Simulation summary

## SiO2 on Si0.75Ge0.25(001) strained to Si, Si dangling bond (backed by two Si and one Ge, a model of the Pb1 centre) near the interface, 1.0 Å into the Si0.75Ge0.25 from interface 1, total charge 0, reaction: Si• + H2 → Si-H + H
r2SCAN+rVV10 + transition-state theory with a kT/h prefactor results
remark: one path at one site in one model; the same calculation in HSE06 missed its lab check
log10 of the zero-point-corrected forward rate per second (at 125 °C): -0.9
log10 of the zero-point-corrected forward rate per second (at 400 °C): 5.0

## O-vacancy defect near the interface of an amorphous Al2O3 film on amorphous InGaZn4O7, 0.2 Å into the amorphous InGaZn4O7 from interface 2, total charge +2, reaction: H in the O vacancy + H on a nearby anion → the vacancy + H2
HISS + transition-state theory with a kT/h prefactor results
remark: one path at one site in one model; not checked against measurements
log10 of the zero-point-corrected forward rate per second (at 125 °C): 2.8
log10 of the zero-point-corrected forward rate per second (at 400 °C): 7.2
log10 of the zero-point-corrected reverse rate per second (at 125 °C): 1.0
log10 of the zero-point-corrected reverse rate per second (at 400 °C): 6.1

## near-interface Si dangling bond with two C and one N back-bonds at nitrided SiO2 on 4H-SiC(11-20), 0.6 Å into the 4H-SiC from interface 1, total charge +1, reaction: Si-H + H on an anion → bare Si + H2
HISS + transition-state theory with a kT/h prefactor results
remark: one path at one site in one model; the same calculation in HSE06 missed its lab check
log10 of the zero-point-corrected forward rate per second (at 125 °C): -14.3
log10 of the zero-point-corrected forward rate per second (at 400 °C): -2.9
log10 of the zero-point-corrected reverse rate per second (at 125 °C): 6.6
log10 of the zero-point-corrected reverse rate per second (at 400 °C): 9.4

## a C dangling bond (backed by three C) near the interface of SiO2 on diamond(111), 0.7 Å into the diamond from interface 1, total charge 0, reaction: C• + H2 → C-H + H
r2SCAN + transition-state theory with a kT/h prefactor results
remark: one path at one site in one model; not checked against measurements
log10 of the zero-point-corrected forward rate per second (at 125 °C): 5.8
log10 of the zero-point-corrected forward rate per second (at 400 °C): 8.9
log10 of the zero-point-corrected reverse rate per second (at 125 °C): 7.8
log10 of the zero-point-corrected reverse rate per second (at 400 °C): 10.1

## SiO2 on Si(001), Si dangling bond (backed by three Si, a model of the Pb1 centre) near the interface, 0.6 Å into the Si from interface 2, total charge 0, reaction: Si-H + H2O → Si-OH + H2
r2SCAN + transition-state theory with a kT/h prefactor results
remark: one path at one site in one model; not checked against measurements
log10 of the zero-point-corrected forward rate per second (at 125 °C): -3.9
log10 of the zero-point-corrected forward rate per second (at 400 °C): 3.2

## near-interface Si dangling bond backed by three C, Al2O3 on 4H-SiC(0001), 0.8 Å into the 4H-SiC from interface 1, the Si face, (0001), of 4H-SiC against Al2O3, total charge 0, reaction: Si• + H2O → Si-OH + H
r2SCAN+rVV10 + transition-state theory with a kT/h prefactor results
remark: one path at one site in one model; an end point may not be fully relaxed; more than one step, with one saddle converged; not checked against measurements
log10 of the zero-point-corrected forward rate per second (at 125 °C): 9.9
log10 of the zero-point-corrected forward rate per second (at 400 °C): 11.4

## regular silicon-silicon bond near the interface of Si4O5N2 on Si(001), 0.1 Å into the amorphous Si4O5N2 from interface 2, total charge 0, reaction: among the atoms of Si-Si + H2O, a step that breaks Si-Si and O-H and forms Si-H, Si-O and Si-H
r2SCAN + transition-state theory with a kT/h prefactor results
remark: one path at one site in one model; a more direct path may be much lower; not checked against measurements
log10 of the zero-point-corrected forward rate per second (at 125 °C): -10.5
log10 of the zero-point-corrected forward rate per second (at 400 °C): -0.7
log10 of the zero-point-corrected reverse rate per second (at 125 °C): 6.0
log10 of the zero-point-corrected reverse rate per second (at 400 °C): 9.1

## a Si dangling bond (backed by three Si) near the interface of Si2N2O on Si(001), 1.0 Å into the Si from interface 2, total charge 0, reaction: Si• + HF → Si-F + H
RPBE + transition-state theory with a kT/h prefactor results
remark: one path at one site in one model; a route with other bond changes is lower; the released atom ends up bonded, not free; not checked against measurements
log10 of the zero-point-corrected forward rate per second (at 125 °C): 3.6
log10 of the zero-point-corrected forward rate per second (at 400 °C): 7.7
log10 of the zero-point-corrected reverse rate per second (at 125 °C): -2.4
log10 of the zero-point-corrected reverse rate per second (at 400 °C): 4.1

## oxygen atom at a regular site near the amorphous HfO2/amorphous In2O3 interface, 2.4 Å into the amorphous In2O3 from interface 1, total charge +1, reaction: O-H → H on another O, sought towards the channel's middle
HISS + transition-state theory with a kT/h prefactor results
remark: one path at one site in one model; not checked against measurements
log10 of the zero-point-corrected forward rate per second (at 125 °C): 9.5
log10 of the zero-point-corrected forward rate per second (at 400 °C): 11.1
log10 of the zero-point-corrected reverse rate per second (at 125 °C): -7.2
log10 of the zero-point-corrected reverse rate per second (at 400 °C): 1.3

## a Si dangling bond (backed by two Si and one O) near the interface of HfO2/SiO2 on Si(001), 0.5 Å into the Si from interface 4, the lower (001) face of Si against SiO2, total charge 0, reaction: Si-H + H′2 → Si-H′ + HH′
RPBE + transition-state theory with a kT/h prefactor results
remark: one path at one site in one model; the reactants have a lower arrangement; the same calculation in HSE06 missed its lab check
log10 of the zero-point-corrected forward rate per second (at 125 °C): -6.0
log10 of the zero-point-corrected forward rate per second (at 400 °C): 1.9

## a regular Al-O bond near the interface of amorphous Al2O3 on amorphous In3GaZn2O8, 0.0 Å into the amorphous Al2O3 from interface 1, total charge 0, reaction: among the atoms of Al-O + H2, a step that breaks In-O, In-O, Zn-O, O-Al, O-Al, Al-O and H-H and forms Ga-H, Ga-O, In-H, Zn-O, Zn-O, O-Al, O-H and Al-O
r2SCAN+rVV10 + transition-state theory with a kT/h prefactor results
remark: one path at one site in one model; a more direct path may be much lower; may include a change elsewhere in the stack; not checked against measurements
log10 of the zero-point-corrected forward rate per second (at 125 °C): -20.1
log10 of the zero-point-corrected forward rate per second (at 400 °C): -6.4
log10 of the zero-point-corrected reverse rate per second (at 125 °C): -14.9
log10 of the zero-point-corrected reverse rate per second (at 400 °C): -3.3

## O vacancy near the interface between amorphous HfO2 and monolayer MoS2, HfO2 on top, 1.1 Å into the amorphous HfO2 from interface 1, total charge +1, reaction: H in the O vacancy → the vacancy + H on a nearby anion
HSE06+D3(BJ) + transition-state theory with a kT/h prefactor results
remark: one path at one site in one model; may include a change elsewhere in the stack; not checked against measurements
log10 of the zero-point-corrected forward rate per second (at 125 °C): 1.6
log10 of the zero-point-corrected forward rate per second (at 400 °C): 6.5

## trivalent Si (one dangling bond, neighbors Ge, O and Si) near the interface between SiO2 and (001)-oriented Si0.5Ge0.5 epitaxially strained to Si, 0.7 Å into the Si0.5Ge0.5 from interface 2, total charge 0, reaction: Si• + H2 → Si-H + H
RPBE + transition-state theory with a kT/h prefactor results
remark: one path at one site in one model; the released atom ends up bonded, not free; the same calculation in HSE06 missed its lab check
log10 of the zero-point-corrected forward rate per second (at 125 °C): 10.3
log10 of the zero-point-corrected forward rate per second (at 400 °C): 11.6

## an O vacancy near the interface of GeO2 on Ge(001), 2.1 Å into the amorphous GeO2 from interface 1, total charge 0, reaction: Ge-Ge + H2 → Ge-H + H-Ge
r2SCAN+rVV10 + transition-state theory with a kT/h prefactor results
remark: one path at one site in one model; may include a change elsewhere in the stack; not checked against measurements
log10 of the zero-point-corrected forward rate per second (at 125 °C): -18.9
log10 of the zero-point-corrected forward rate per second (at 400 °C): -5.7
log10 of the zero-point-corrected reverse rate per second (at 125 °C): -10.8
log10 of the zero-point-corrected reverse rate per second (at 400 °C): -0.9

## O-vacancy defect near the interface of an amorphous HfO2 film on amorphous In3GaZn2O8, 2.8 Å into the amorphous In3GaZn2O8 from interface 2, total charge 0, reaction: the O vacancy + H2 → 2 H on its cations
RPBE + transition-state theory with a kT/h prefactor results
remark: one path at one site in one model; not checked against measurements
log10 of the zero-point-corrected forward rate per second (at 125 °C): 5.1
log10 of the zero-point-corrected forward rate per second (at 400 °C): 8.6
log10 of the zero-point-corrected reverse rate per second (at 125 °C): -1.0
log10 of the zero-point-corrected reverse rate per second (at 400 °C): 4.9

## near-interfacial regular Si-O bond in model 2 of the amorphous SiO2/InGaZnO4 stack, both layers being amorphous, 2.1 Å into the amorphous SiO2 from interface 1, total charge 0, reaction: Si-O + HF → Si-F + H-O
r2SCAN+rVV10 + transition-state theory with a kT/h prefactor results
remark: one path at one site in one model; may include a change elsewhere in the stack; not checked against measurements
log10 of the zero-point-corrected forward rate per second (at 125 °C): -11.2
log10 of the zero-point-corrected forward rate per second (at 400 °C): -1.1
log10 of the zero-point-corrected reverse rate per second (at 125 °C): 3.7
log10 of the zero-point-corrected reverse rate per second (at 400 °C): 7.7